At the r²SCAN+D3(BJ) level, trigonal Zr2S3Se [P3m1, No. 156] shows an enthalpy of formation of -1.6 eV atom⁻¹.